Computed values

gadolinium cobalt aluminum arsenide Gd2Co2AlAs [P4mm, tetragonal] by PET-OMat-S (machine-learned potential) → Voigt–Reuss–Hill shear modulus 32.65 GPa, aggregate Young's modulus Y (VRH) 81.59 GPa, stiffness matrix element C11 103.4 GPa, stiffness matrix element C12 10.58 GPa, stiffness matrix element C13 46.16 GPa, stiffness matrix element C33 76.50 GPa
paraguanajuatite (Bi2Se3) by PBE+D3(BJ) → Voigt–Reuss–Hill shear modulus 24.19 GPa, aggregate Young's modulus Y (VRH) 60.14 GPa, stiffness matrix element C11 86.94 GPa, stiffness matrix element C12 23.48 GPa, stiffness matrix element C13 25.00 GPa; vs observed: Bi2Se3 (R-3m): Young's modulus = 110.2 GPa (Se-deficient, Bi-rich, c-axis-oriented film on InP(111), nanoindentation)
CdHgCl4 [C2/m] by PET-OMAD-S+D3(BJ) (machine-learned potential) → Voigt–Reuss–Hill shear modulus 10.15 GPa, aggregate Young's modulus Y (VRH) 26.81 GPa
Mg2SnSiO6 [Cm] by SevenNet-l3i5 (machine-learned potential) → Voigt–Reuss–Hill shear modulus 42.85 GPa, aggregate Young's modulus Y (VRH) 110.0 GPa, Voigt-Reuss-Hill Poisson ratio ν_VRH 0.284, longitudinal sound speed in the polycrystalline material 5.963 km/s, S-wave velocity of the polycrystalline material 3.276 km/s, Debye temperature from elastic constants 473.3 K